Calculated properties

When tetragonal CdHg₂STe₂ in I-4m2, tetragonal is calculated with optPBE-vdW, the energy of formation is -0.19 eV/atom.
We ran LAK on Sr2CrTaO6 in P4/mbm (remark: not the ground state; doubtful: it includes the strain energy of another functional's geometry) and found that its energy of formation is -3.18 eV/atom.
We ran r2SCAN on tetragonal intermetallic CrNi₂Al in P4₂/mmc, tetragonal and found that its energy of formation is -0.28 eV/atom.
When tetragonal GaAlRh₂Fe₂Ti₂ in P-4m2, tetragonal is calculated with r2SCAN, the energy of formation is -0.67 eV/atom.